First-principles data

Formula, Symmetry, Method, Result
Ba3 Ge1 Se4, P4/mmm, r²SCAN, electron band mass 0.24 m_0
α-Sr₂VO₄, I4/mmm, SCAN, net magnetization 0.14 Bohr magnetons per atom